Computed values

Crystal  System  Theory  Remark  Segregation energy from a substitutional site in bulk Cu (negative if bound) [eV]
Ru at the Σ13 (320)[001] symmetric tilt grain boundary in fcc Cu  substituting for Cu 2.7 Å from the boundary plane, one solute atom per 0.69 nm²  r²SCAN  this method missed its lab check  -0.04